With DFT (PBEsol), we obtain for Li3YBi2 (P-3m1) (remark: doubtful) a density of states within about 0.2 eV of the Fermi energy of 0.075 states/eV per atom.
Calculations on a (0001)-oriented Ni3 Sn1 surface (P6₃/mmc) (10.6 Å thick layer) with optB88-vdW (remark: doubtful) yield a density of states within about 0.2 eV of the Fermi energy of 0.896 states/eV per atom.